Computed values

TASK run on O vacancy near the interface of SiO2 on Si0.75Ge0.25(110) strained to Si, 5.1 Å deep in the a-SiO2 layer measured from interface 1, bonded to 2 Si (remark: one site in one model; one charge is only metastable; the carrier is trapped on other atoms nearby; its rebonding leaves an atom further out short of a bond; the defect moves or rebonds away from this site; the same calculation in HSE06 missed its lab check) finished: (+1/0) charge transition level above the VBM of Si0.75Ge0.25 = -1.48 eV
HSE06 run on a Si vacancy near the interface of pseudomorphic Si0.75Ge0.25 on Si(001), 3.4 Å into the Si from interface 1 (remark: one site in one model; this method missed its lab check) finished: (-1/-2) charge transition level above the VBM of Si0.75Ge0.25 = 0.61 eV
r2SCAN run on hydrogen interstitial (H_i) in the vicinity of the interface between HfO2/SiO2 and Si0.75Ge0.25(001) coherently strained to silicon, d = 1.4 Å from interface 1 (upper Si0.75Ge0.25(001)/a-SiO2 interface) into amorphous SiO2, q = +1: 2 Si neighbours, q = -1: 1 Si neighbours (remark: one site in one model; its rebonding leaves an atom further out short of a bond; its depth differs with its charge; the same calculation in HSE06 missed its lab check) finished: (+1/0) charge transition level above the VBM of Si0.75Ge0.25 = 0.03 eV